Calculated properties

Q: What does HSE06 on r2SCAN geometries give for a Ga atom (bonded to 4 O at 1.82 to 1.87 Å) (the lower in coupling of 2 such) in a-InGaZnO$_4$ (low density, 4.75 g/cc) (quenched sample no. 3, free of defects) (remark: such values missed their lab check; a learned potential made the glass)?
A: The ⁷¹Ga C_Q is 9.1 MHz.